Computed values

We ran r2SCAN+D3(BJ) on AlGa2P3Ge3S3 (P31m) and found that its theoretical electronic band gap is 1.22 eV. When Si4GeSn3 (Pmm2) (+1.6% biaxial strain in the (010) plane) is calculated with r2SCAN, the min. optical phonon freq. at Γ (imag. as negative) is 69.88 cm-1. We ran r2SCAN+D3(BJ) on BaOCl (C2/m) and found that its ΔEf is -2.52 eV/atom. When NaGeSb (P63mc) (-1% biaxial strain in the (0001) plane) is calculated with optB88-vdW, the strain energy is 0.982 meV per atom and the direction-averaged in-plane stress σip (positive for tension) is -0.494 GPa. When Ga2Se3 (Imm2) (on the lattice of Ga2S3) is calculated with B3PW91, the theoretical direct band gap is 2.245 eV. In experiments on unstrained Ga2Se3 (α, sphalerite, F-43m), the smallest direct gap is 2.1 eV. When Ca4Ag3AuAs4 (Imm2) is calculated with r2SCAN (remark: without LO-TO splitting), the ω_max(Γ) is 233 cm-1. We ran SCAN on Zr2Nb2CN3 (Cmmm) and found that its density of states N(E) averaged over approximately EF ± 0.2 eV is 0.330 states/eV per atom. When Nb4AuZnC2 (P-6m2) is calculated with PET-MAD-S 1.6 (machine-learned potential), the volume per atom is 14.6 Å³/atom. We ran MACE-MPA-0 (machine-learned potential) on BaHOBr (P63mc) and found that its volume per atom is 24.6 Å³/atom. When CaV2O6 (calcium metavanadate) (C2/m) is calculated with r2SCAN, the ΔEf is -2.82 eV/atom. Experiment gives CaV2O6 (C2/m) a formation enthalpy of -2329.3 kJ/mol (single crystal, 298 K). When rhombohedral barium titanate (+0.8% biaxial strain parallel to (0001)) is calculated with LDA, the theoretical electronic band gap is 2.44 eV. In the lab, unstrained BaTiO3 (perovskite, P4mm) shows a band gap of 3.3 eV (approximate). When BaSr5Si2O10 (Fmm2) is calculated with PBEsol, the bulk modulus B0 is 77 GPa.